Calculated properties

Crystal, Space group, Case, Theory, Remark, Result
NbRh, P4/mmm, "Bi substituting for Nb, 1 in 16", HSEsol, -, mean density of states in a window of roughly ±0.4 eV centred on EF 0.650 states/eV per atom
BaPt4Al6, P-6m2, "neutral Al interstitial, 33-atom cell", MS1, -, mean density of states in a window of roughly ±0.4 eV centred on EF 0.327 states/eV per atom
Zr2Pt3Se10, P-3m1, -, r2SCAN+D3(BJ), -, mean density of states in a window of roughly ±0.4 eV centred on EF 0.132 states/eV per atom
WIr₂Pd, "P6̄m2, no. 187", "Au-on-Pd substitution, +0.75% equibiaxial strain parallel to (0001), Au doping level 11.1%", DFT (PBEsol), -, mean density of states in a window of roughly ±0.4 eV centred on EF 0.715 states/eV per atom
Co₃Se₄, "I4₁/amd, no. 141", "P-on-Se substitution, 1 in every 16 substituted", SCAN+rVV10, -, mean density of states in a window of roughly ±0.4 eV centred on EF 0.718 states/eV per atom
VMo₄Ge₃, "C2/c, no. 15", "neutral vacant Mo site, 32-atom simulation cell", HSE03, -, mean density of states in a window of roughly ±0.4 eV centred on EF 0.512 states/eV per atom
Y₃MoC₃, "Cmcm, no. 63", "neutral vacant Y site (site 1 of 2), 28-atom simulation cell", HSE06 hybrid DFT, -, mean density of states in a window of roughly ±0.4 eV centred on EF 0.206 states/eV per atom
Ca2Au3Zn4Al, C222, "Ag substituting for Zn (site 1 of 3), 1 in 12", vdW-DF-cx, -, mean density of states in a window of roughly ±0.4 eV centred on EF 0.406 states/eV per atom
Au₃Ag₂Bi₃, "P6₃/mcm, no. 193", -, DFT (PBEsol), -, mean density of states in a window of roughly ±0.4 eV centred on EF 0.371 states/eV per atom
Co15PdMn8Ga8, F-43m, -, DFT (PBEsol), doubtful, mean density of states in a window of roughly ±0.4 eV centred on EF 0.642 states/eV per atom
Co4PtNiAl2, C2/m, -, r2SCAN meta-GGA, -, mean density of states in a window of roughly ±0.4 eV centred on EF 0.778 states/eV per atom; spin polarisation near the Fermi level -60.48 %; largest single-site spin moment (m_max) 1.657 μ_B
Ba₂NiGe, "R3m, no. 160", "neutral vacant Ni site, 28-atom simulation cell", HSE06 hybrid DFT, -, mean density of states in a window of roughly ±0.4 eV centred on EF 0.545 states/eV per atom
MnAl, Pm-3m, "Ag substituting for Al, 1 in 16", HSE06 hybrid DFT, -, mean density of states in a window of roughly ±0.4 eV centred on EF 0.322 states/eV per atom; spin polarisation near the Fermi level -48.24 %; total magnetic moment per cell 60.26 μ_B; largest single-site spin moment (m_max) 4.001 μ_B
HfV6Ga6, Immm, "neutral Ga-on-V antisite (site 1 of 2), 26-atom cell", r2SCAN meta-GGA, -, mean density of states in a window of roughly ±0.4 eV centred on EF 0.697 states/eV per atom
ZrNi2Si2, I4/mmm, "In substituting for Ni, 1 in 10", r2SCAN meta-GGA, -, mean density of states in a window of roughly ±0.4 eV centred on EF 0.457 states/eV per atom
Sr2RuGa6, P-3, -, DFT (PBEsol), -, mean density of states in a window of roughly ±0.4 eV centred on EF 0.439 states/eV per atom
kappa-phase Zr₉Mo₄O₃, -, "Hf-on-Zr substitution (14-fold site), 1 in every 18 substituted", HSE06 hybrid DFT, -, mean density of states in a window of roughly ±0.4 eV centred on EF 0.470 states/eV per atom
CaCoTeO₆, "P312, no. 149", -, v2-sregTM, -, mean density of states in a window of roughly ±0.4 eV centred on EF 0.397 states/eV per atom; spin polarisation near the Fermi level -82.27 %; largest single-site spin moment (m_max) 0.643 μ_B
Nb2RuIr9, P4/mmm, -, SG4, -, mean density of states in a window of roughly ±0.4 eV centred on EF 0.741 states/eV per atom
Y3Au2Al3, P-62m, -, HSE06 hybrid DFT, -, mean density of states in a window of roughly ±0.4 eV centred on EF 0.473 states/eV per atom
ZrCu₄Al₈, "Immm, no. 71", "neutral vacant Cu site, 26-atom simulation cell", r2SCAN+SOC, -, mean density of states in a window of roughly ±0.4 eV centred on EF 0.310 states/eV per atom
Ti₃Ni₄, "R3̄, no. 148", "Bi-on-Ti substitution, 1 in every 12 substituted", r2SCAN meta-GGA, "doubtful: the cells may differ in a second way, such as a distortion that only some of them made, so their differences needn't come from the stated change", mean density of states in a window of roughly ±0.4 eV centred on EF 0.669 states/eV per atom
Pt₅Zn, "P4/mmm, no. 123", -, r2SCAN meta-GGA, -, mean density of states in a window of roughly ±0.4 eV centred on EF 1.001 states/eV per atom
TiSn₃NbS₁₀, "P3m1, no. 156", "neutral vacant Sn site (site 1 of 3), 45-atom simulation cell", rVV10, -, mean density of states in a window of roughly ±0.4 eV centred on EF 0.489 states/eV per atom
Sc₂Pd₂Sn, "P4/mbm, no. 127", -, HSE06 hybrid DFT, -, mean density of states in a window of roughly ±0.4 eV centred on EF 0.441 states/eV per atom
BaCaNi₄Ge₂, "P6̄m2, no. 187", "Mn-on-Ni substitution (6-fold site), 1 in every 16 substituted", DFT (PBEsol), -, mean density of states in a window of roughly ±0.4 eV centred on EF 0.650 states/eV per atom; spin polarisation near the Fermi level -4.75 %; total magnetic moment per cell 3.388 μ_B; largest single-site spin moment (m_max) 3.024 μ_B
TiNi₄Al₅, "P4/mmm, no. 123", "Zn-on-Ni substitution (site 2 of 2), 1 in every 16 substituted", HSE06 hybrid DFT, -, mean density of states in a window of roughly ±0.4 eV centred on EF 0.332 states/eV per atom
Rh₃In₃Ga, "R3̄m, no. 166", -, r2SCAN meta-GGA, -, mean density of states in a window of roughly ±0.4 eV centred on EF 0.484 states/eV per atom
NbSi4C5, P3m1, -, r2SCAN meta-GGA, -, mean density of states in a window of roughly ±0.4 eV centred on EF 0.216 states/eV per atom
Hf5Ge3, P63/mcm, "Ti substituting for Hf (15-fold site), 1 in 20", r2SCAN meta-GGA, -, mean density of states in a window of roughly ±0.4 eV centred on EF 0.482 states/eV per atom
Mg₂YPd₄Al, "R3̄m, no. 166", "La-on-Y substitution, 1 in every 4 substituted", BLYP, -, mean density of states in a window of roughly ±0.4 eV centred on EF 0.413 states/eV per atom
Sr₂Mn₄SiGe₃, "Amm2, no. 38", -, r2SCAN meta-GGA, -, mean density of states in a window of roughly ±0.4 eV centred on EF 0.396 states/eV per atom; spin polarisation near the Fermi level -0.58 %; polycrystalline shear modulus in the Voigt-Reuss-Hill approximation 48.24 GPa; E_VRH 114.6 GPa; largest single-site spin moment (m_max) 3.989 μ_B; enthalpy of mixing ΔH_mix from the I4/mmm end members SrMn₂Ge₂ and SrMn₂Si₂ 0.944 meV atom⁻¹